{"compound": "rhombohedral antimony triiodide", "system": "2D form, number of layers: 3", "method": "PBE+D3(BJ)", "cleavage energy [J/m²]": 0.2}